Simulation summary

## P63/mmc WB2(0001) on Fd-3m Mg2GeO4(111)
r2SCAN+rVV10 with HSE06 band edges results
remark: this method failed a lab check: a barrier's change between two metals on one substrate
electron injection barrier: 1.35 eV
hole injection barrier: 3.90 eV